Calculated properties

When C dangling bond with three C back-bonds near the SiO2-on-diamond(111) interface (0.7 Å into the diamond from interface 1, total charge +1, reaction: C-H + H on an anion → bare C + H2) is calculated with HSE06 (remark: one path at one site in one model; not checked against measurements), the energy of the initial state relative to the neutral dangling bond alone, H2 in the gas and a hole at the valence edge of diamond is -2.98 eV, the energy of the transition state relative to the neutral dangling bond alone, H2 in the gas and a hole at the valence edge of diamond is 0.34 eV and the energy of the final state relative to the neutral dangling bond alone, H2 in the gas and a hole at the valence edge of diamond is 0.01 eV.
We ran rev-vdW-DF2 on the reaction HI* → H* + I* on Ir(111) precovered with 1.9 hfac per nm² (1.61 nm² cell, hfac: hexafluoroacetylacetonate) (remark: this method missed its lab check on clean surfaces' barriers; any barrier to entering the layer is left out; the saddle is mainly another motion than the bond's breaking) and found that its transition-state energy relative to the gas-phase reactant is -0.72 eV.
We ran r2SCAN+rVV10 on a polar Pca2_1 ZrO2(111) slab between the (0001) faces of two ruthenium electrodes shorted together (6 cation planes thick, hcp Ru strained to fit the film, abrupt single-domain model, polarization counted from cubic fluorite, polarized from bottom to top, with one O vacancy just under cation plane 2 from the bottom (by its place in the cubic fluorite), on a site that is threefold in the bulk, one per 46 Å², neutral cell, planes counted from the interface that the polarization points away from) (remark: not checked against measurements; the defect may be spread over several sites) and found that its LDOS at E_F (cation plane 1) is 0.14 per eV per cation, its LDOS at E_F (cation plane 2) is 0.0064 per eV per cation, its LDOS at E_F (cation plane 3) is 0.00025 per eV per cation, its LDOS at E_F (cation plane 4) is 0.00035 per eV per cation, its LDOS at E_F (cation plane 5) is 0.0062 per eV per cation and its LDOS at E_F (cation plane 6) is 0.13 per eV per cation.
We ran a mean-field microkinetic model on r2SCAN+rVV10//rev-vdW-DF2 (worse than guessing on published processes) on thermal Rh ALD (precursor: Rh(C2H4)2(acac), reactant: H2, substrate: Rh(100)) (doses: 10 Pa for 2 s then 100 Pa for 10 s, with 5 s purges, acac: acetylacetonate) (remark: this model missed its lab check; the model has no sink for the precursor's carbon, so any that stays limits growth; no growth of Rh; that may be false, as this functional puts deposition too far uphill) and found that its net areal density of Rh atoms added per cycle at 100 °C is 0.0061 atoms/nm².
We ran rev-vdW-DF2 on HI on Ru(0001) with preadsorbed ethylbenzene (1.3 molecules/nm²) (1.59 nm² cell, PhEt: ethylbenzene) (remark: this method missed its lab check on clean surfaces) and found that its E_ads (negative if bound) is -0.79 eV.
We ran r2SCAN on an O atom (bonded to 2 Ga and 1 Zn at 1.82 to 2.05 Å) (the lower in coupling of 2 such) in amorphous GaZnO_x (Ga/Zn = 2/1) (defect-free, quenched sample 4) (remark: such values missed their lab check; a learned potential made the glass) and found that its nuclear quadrupole coupling constant C_Q of ¹⁷O is 4.91 MHz and its EFG tensor asymmetry is 0.65.
When a Ti-on-Zr substitution adjacent to a Mg-on-Zr substitution in baddeleyite (ZrO2) (charge -1, spin 1/2, about C1 symmetry, nucleus: O with 3 Zr at 2.03 to 2.18 Å, 2.93 Å from the atom with the most spin) is calculated with HSE06 (remark: this charge is never the stable one), the local p-channel spin population (PAW-sphere projection) is 0.020 electrons.
We ran HSE06-D3(BJ)//r2SCAN+rVV10 on the etch step (*N)SiF3 + HF(g) → *NH + SiF4(g) (HF breaking the last Si-N back bond; once the site has reacted with 2 HF; the site also has a dative bond) on β-Si3N4(0001) surface with 6.0 NH2 and 6.0 NH groups per nm² (1.50 nm² cell) (remark: r2SCAN+rVV10 missed its lab check on barriers; a higher saddle may lie on the way; other bonds change too; the reference surface relaxed to a lower form; the saddle covers only a later part of the step) and found that its E(TS) − E(adsorbed state) is 0.98 eV, its transition-state energy relative to the separated reactants is 0.29 eV and its largest cumulative energy rise from any state to a later one on the reaction and desorption pathway is 0.98 eV.
When the reaction O-H* + FeCp2 → O-Fe(C5H5)* + CpH (first ligand exchange) on α-phase Al2O3(0001) surface after hydroxylation, with an areal density of bridging OH of 15.3 nm⁻² (1.37 nm² cell) is calculated with ωB97M-V//r2SCAN+rVV10 (remark: not checked against measurements), the E_ads of the unreacted molecule (negative = bound) is -0.82 eV.
When near-interfacial O_i defect in an a-HfO2/a-InGaZn4O7 stack (4.0 Å into the amorphous InGaZn4O7 from interface 2, bonded to 1 O at charge +2, bonded to 4 Zn at charge -2) is calculated with HISS (remark: one site in one model; the same calculation in HSE06 missed its lab check), the effective electron correlation energy, U_eff, of the defect in charge state -1 is -0.79 eV.
We ran HSE06 ΔSCF on r2SCAN geometries on a Ti-on-La substitution in hexagonal La2O3 (P-3m1) (charge -1, atom: O with 3 La at 2.26 to 2.36 Å, 3.3 Å from the defect) (remark: such values missed their lab check; the ground state's spin is unsure) and found that its O 1s BE shift referenced to the same crystallographic site in the pristine host is -0.65 eV and its ΔE_B(O 1s) relative to the perfect-crystal O site average is -0.52 eV.
We ran RPBE//rev-vdW-DF2 on the dissociation of adsorbed SiHCl3 into adsorbed SiHCl2 and Cl on the Ni-covered, Si-terminated NiSi2(111) surface (15.6 Ni nm⁻²) (1.15 nm² cell) (remark: a reactant or product has no intact minimum) and found that its activation barrier for the back reaction starting from separately adsorbed products is 0.57 eV, its transition-state energy relative to the gas-phase reactant is -0.07 eV and its difference in gas-referenced transition-state energy between the covered and clean surfaces (covered − clean) is -1.17 eV.
We ran optB88-vdW//rev-vdW-DF2 on surface Si3H8 splitting into SiH3SiH2 and SiH3, all adsorbed, on Co/Si-terminated CoSi(100) precovered with 1.3 iPr-amd per nm² (1.56 nm² cell, iPr-amd: N,N'-diisopropylacetamidinate) (remark: the same calculation in rev-vdW-DF2 missed its lab check on clean surfaces' barriers; the clean surface's cell may differ in width) and found that its difference in gas-referenced transition-state energy between the covered and clean surfaces (covered − clean) is 0.21 eV.
When the reaction MoCl5(g) + 11/2 SiHCl3(g) + H2(g) → MoSi2(s) + 7/2 SiCl4(g) + 15/2 HCl(g) is calculated with ωB97M(2) with measured sublimation enthalpies and rev-vdW-DF2's formation energy of the solid (remark: the same calculation in ωB97M-V missed its lab check), the ΔH_rxn(298 K) is -0.30 eV.
We ran PBEsol on HSE06 geometries on an interstitial H atom adjacent to a W-on-Hf substitution in HfZrO4 (Pc) (polar orthorhombic phase, Hf and Zr in alternate (001) planes, charge 0, spin 1/2, about C1 symmetry, nucleus: Hf with 7 O at 2.04 to 2.28 Å, 3.82 Å from the atom with the most spin) (remark: hardly checked against measurements for such a metal; the isotropic part lacks core polarization) and found that its A_iso(¹⁷⁷Hf) is 8.43 MHz and its ¹⁷⁷Hf anisotropic hyperfine parameter b (A∥ = a + 2b) is 0.58 MHz.
When a free-standing (0001) La2O3 slab (hexagonal, P-3m1) comprising 6 cation layers (indexed on a 3.9 × 3.9 × 6.1 Å cell, 2×2 cell, bare, doped with 1 Sc for La per 53 Å² cell, dopants in the outermost cation layer) is calculated with LDA on r2SCAN+rVV10 geometries (remark: not checked against measurements; includes a lasting rearrangement of the host), the solution energy (taking up bixbyite Sc2O3 and giving off hexagonal La2O3) is 0.961 eV per Sc and the change in the vacuum level difference across the slab relative to the undoped slab (surface closer to the dopants minus surface farther away) is -1.51 eV.
When a Mn-on-N substitution in VN (P-6m2) is calculated with r2SCAN (remark: not checked against measurements), the dissolution energy of Mn with bulk Mn and N2 as reference states is 7.64 eV.
We ran ωB97M-V/SMD//B3LYP-D4 on the second intermediate in the aqueous cleavage of the Sc-O bond of Sc(OH)2(H2O)-OSc(OH)2(H2O) (a cluster model of Sc2O3) by H2O2 (keeping its O-O bond) (3 further explicit waters, etchant at 1 mol/L, a path on which the metal first binds the new group; at this point: with the bond whole and a new group other than water on the metal) and found that its WBI(Sc–O_leaving) is 0.47, its IAO charge on the central Sc atom is 1.34 e and its partial charge on the leaving oxygen from intrinsic atomic orbital analysis is -0.82 e.
When a short-circuited SrVO3(001)/wurtzite GaN(0001)/SrVO3(001) capacitor with SrO-terminated electrodes (8 cation planes thick, cubic perovskite SrVO3 strained to fit the film, abrupt single-domain model, planes counted from the interface that the polarization points away from) is calculated with r2SCAN+rVV10 (remark: not checked against measurements; an electrode reconstructed), the LDOS at E_F (cation plane 1) is 0.085 per eV per cation, the LDOS at E_F (cation plane 2) is 0.013 per eV per cation, the LDOS at E_F (cation plane 3) is 0.0014 per eV per cation, the LDOS at E_F (cation plane 4) is 0.00052 per eV per cation, the LDOS at E_F (cation plane 5) is 0.0015 per eV per cation and the LDOS at E_F (cation plane 6) is 0.0062 per eV per cation.
When atomic Cl adsorbed on 4H-SiC(0001), with one H on each top Si atom (coverage 1.02 per nm², reacted: HCl (with H from the surface, unbound)) is calculated with rev-vdW-DF2//r2SCAN+rVV10 (remark: not checked against measurements), the reactive adsorption energy (against half a free Cl2 molecule) is 0.47 eV.
When an O atom (of a hydroxyl; neighbours Zn at 1.99 Å (which has 4 O), In at 2.35 Å (6 O), Zn at 2.42 Å (5 O); H at 0.968 Å; 0.97 Å from the defect) at interstitial H (charge -1; as a hydroxyl; nearest metals Zn at 2.4 Å, Zn at 2.7 Å, Zn at 2.7 Å, In at 2.8 Å and In at 2.9 Å) in amorphous In-Zn oxide (In:Zn = 1:3) is calculated with r2SCAN (remark: not checked against measurements; a learned potential made the glass; it may ionize in a larger cell; metals trap two of the electrons, and in HSE06 such forms are almost never as stable as charge +1; includes a lasting rearrangement of the glass; without the cell's charged background, about 0.2 eV higher per unit of positive charge; with the core hole its sign may differ), the initial-state ΔBE(O 1s) vs. the O mean in the defect-free film is 0.32 eV and the O 1s binding energy shift in the initial-state approximation, relative to the same atom without the defect is 0.87 eV.
We ran PBEsol on rock-salt MgO with 2 Zr for Mg and 4 Li for Mg in 16 formula units (lowest arrangement found, stress-free, space group C2/m, pseudocubic axes a ≤ b ≤ c) (remark: not checked against measurements) and found that its length of lattice vector a is 4.254 Å, its lattice constant b is 4.257 Å, its c lattice parameter is 4.257 Å, its V/Z is 19.28 Å3 and its largest absolute difference between a cell angle and 90° is 0.2 °.
When an As dangling bond (backed by two Ga and one As) with added OH near the interface of Al2O3 on As-terminated GaAs(001) (1.2 Å into the GaAs from interface 2, the lower As-terminated (001) face of GaAs against Al2O3) is calculated with HSE06 (remark: one site in one model; the passivant doesn't stay bonded at the defect; the defect moves or rebonds away from this site; its depth differs with its charge), the total spin magnetic moment (q = -2) is 0.00 Bohr magnetons.
When Re on Al's site in ScAl7N8 (Cm) (an ordered alloy, on the 2a site with 4 N neighbours at a mean 1.91 Å) is calculated with DD-RSH-CAM, the Re–N nearest-neighbour bond length for charge -2 is 2.12 Å, the off-center distance of the Re dopant, charge state -2 is 0.37 Å, the Re–N nearest-neighbour bond length for charge -3 is 2.09 Å and the off-center distance of the Re dopant, charge state -3 is 0.45 Å.
We ran optB88-vdW//rev-vdW-DF2 on the reaction Cu(hfac)2(g) + 14 (CH3)2NNH2(g) → Cu(s) + 14 CH3NCH2(g) + 6 HCN(g) + 4 CO(g) + 13 H2(g) + 4 N2(g) + 12 HF(g) (hfac: hexafluoroacetylacetonate) (remark: this method missed its lab check, putting depositions too far uphill) and found that its electronic energy change of the reaction, ΔE is 10.75 eV, its thermodynamic driving force as ΔG of reaction at 200 °C, each gas at 1 bar is -21.78 eV, its thermodynamic driving force as ΔG of reaction at 300 °C, each gas at 1 bar is -27.44 eV and its thermodynamic driving force as ΔG of reaction at 400 °C, each gas at 1 bar is -33.16 eV.
When 1T-PtSe2 monolayer, free-standing, with adjacent upper-face and lower-face Se vacancies at minimum separation and one Sc atom is calculated with rev-vdW-DF2 on r2SCAN+rVV10 geometries (remark: the same calculation in r2SCAN+rVV10 missed its lab check; may not be converged), the E_TS (through-sheet penetration, free atom = 0) is -5.89 eV and the energy relative to an adatom on the pristine sheet at the transition state for passing through is -1.66 eV.
We ran LAK on r2SCAN geometries on In2O3 (Ia-3) with Zr on 1.56% of the In sites (4.8×10²⁰ cm⁻³) (periodic array of neutral dopants, site beside 6 O, at the undoped r2SCAN lattice, site symmetry 2, no spin-orbit coupling) (remark: the same calculation in HSE06 missed its lab check; another form is close in energy, and other methods may prefer it) and found that its Burstein–Moss shift of the undoped host at the same electron concentration in the rigid-band approximation is 0.821 eV, its m*_opt (undoped host, rigid bands, same electron concentration) is 0.335 mₑ and its unscreened plasma energy of the undoped host in the rigid-band approximation at the same electron concentration is 1.40 eV.
We ran r2SCAN+rVV10 on Mg on Ga's site in GaAlSb2 (P-4m2) (an ordered alloy) and found that its net atomic charge of Mg from Bader analysis, defect charge state -1 is 1.54 e.
When O diffusion in bulk bcc Mo is calculated with RPBE (remark: the same calculation in r2SCAN missed its lab check; the path in the bulk is nearly flat, and its top is unsure), the interstitial O hop barrier is 0.10 eV.
When antipolar orthorhombic (Pbca) HfO2 with Gd on 12.5% of the cation sites and compensating vacancies on 3.12% of the O sites (clamped to the polar phase's (111) plane at 0% biaxial strain, in its own lowest orientation, one quasi-random Hf28Gd4O62 cell) is calculated with PBEsol (remark: not checked against measurements), the ΔE relative to the polar Pca2_1 film is -3.2 meV per formula unit.
When a vacancy on the Ga sublattice adjacent to a B-on-Ga substitution in zinc-blende GaAs (F-43m) (charge -1, Cs symmetry, atom: the defect's B, with 4 As as neighbours) is calculated with r2SCAN, the on-site IFC along the stiffest principal axis (rest of the lattice fixed) is 9.49 eV/Å², the second-largest eigenvalue of the single-atom Hessian (all other atoms frozen) is 8.57 eV/Å² and the minimum principal value of the onsite force-constant tensor Φ_ii (all other atoms clamped) is 8.40 eV/Å².
We ran PW6B95-D3(BJ)//ωB97X-D3(BJ) on the reactant complex of the gas-phase ligand exchange Co(EtCp)2 + AlH3 → CoH(EtCp) + AlH2(EtCp) (doublet) (remark: not checked against measurements) and found that its enthalpy relative to the separated reactants at 298 K is -31.4 kJ/mol.